Task: estimate the r²SCAN+rVV10 result for Cl substituting for S in cubic Mg4Se3S (space group Pm-3m, #221) (1 in every 4 substituted) (remark: doubtful).
Answer: net spin moment of the cell 0.111 μB and largest spin moment on one atom 0.005 μB

Task: estimate the r²SCAN result for a (100)-oriented tetragonal sodium manganese phosphide NaMnP surface (space group P4/nmm, #129) (5.6 Å thin film).
Answer: work function 2.86 eV

Q: What does PBE give for monoclinic PbGeSi8 (space group Cm, #8) (remark: doubtful)?
A: The density of states within about 0.4 eV of the Fermi level is 0.113 states/eV per atom.

Q: What does PBEsol give for Sr substituting for K (14-fold site) in glaserite-type Cr2NaK3O8 (1 in every 6 substituted) (remark: doubtful: it includes the strain energy of another functional's geometry)?
A: The substitution energy is -1.41 eV.

Q: What does PBEsol give for Co substituting for Cu in B2 CuPd (1 in every 16 substituted)?
A: The substitution energy is 0.55 eV.

Task: estimate the PBEsol result for a (010)-oriented orthorhombic PtSi surface (space group Pnma, #62) (7.2 Å thin film).
Answer: mean distance to the nearest neighbour 2.372 Å, distance between the film's outermost nuclei 5.385 Å and shortest distance between two atoms 2.343 Å

Task: estimate the PBE result for hexagonal Ba-Na compound BaNa9 (space group P-6m2, #187).
Answer: density of states within about 0.2 eV of the Fermi level 0.619 states/eV per atom

Task: estimate the PBE result for a substitutional P atom (site 2 of 4) in type-VIII clathrate Si (4.35% P doping) (remark: doubtful).
Answer: net spin moment of the cell 0.430 μB and largest spin moment on one atom 0.009 μB